DFT results

Crystal  Space group  Case  Theory  Remark  Result
Zn12Si5GeO24  P1  -  DFT (r2SCAN)  -  hole mass (harmonic mean over directions) 3.012 m_e; highest zone-centre vibration of the computed cell 969.1 cm⁻¹; energy of mixing from Zn2SiO4 and Zn2GeO4 in the R-3 structure 1.363 meV/atom
rhombohedral Al4As4CdSe  R3m, No. 160  -  DFT (r2SCAN)  -  hole mass (harmonic mean over directions) 0.306 m_e
K4NaAt5  R-3m  -  r2SCAN+rVV10  -  hole mass (harmonic mean over directions) 0.896 m_e
monoclinic GaO5SrTa  C2/c, No. 15  -  DFT (r2SCAN)  -  hole mass (harmonic mean over directions) 2.589 m_e
trigonal Cd6S9Se2TeZn6  P31m, No. 157  -  DFT-PBEsol  -  hole mass (harmonic mean over directions) 0.296 m_e; energy of mixing from Cd2Zn2S3Se and Cd2Zn2S3Te in the P3m1 structure -1.521 meV/atom
monoclinic FKSe2Zr  P2_1/m, No. 11  -  DFT-PBEsol  doubtful  hole mass (harmonic mean over directions) 0.353 m_e
cubic Cu2H4KRb  F-43m, No. 216  -  DFT (LDA)  -  hole mass (harmonic mean over directions) 0.627 m_e; highest zone-centre vibration of the computed cell 1912 cm⁻¹; Poisson's ratio (Hill average) 0.276; longitudinal speed of sound in a polycrystal 4.745 km/s; transverse speed of sound in a polycrystal 2.638 km/s; elastic Debye temperature 371.6 K
rhombohedral Na2ZrCl6 (sodium zirconium chloride)  R-3, No. 148  sheet, 2L  r2SCAN+D3(BJ)  -  hole mass (harmonic mean over directions) 4.968 m_e